orthorhombic barium scandium niobium oxide (Ba2ScNbO6) (Amm2) (-4.5% biaxial strain in the (010) plane, other dimensions held) was studied in PBEsol (remark: doubtful), where its effective mass of electrons equals 0.65 m₀.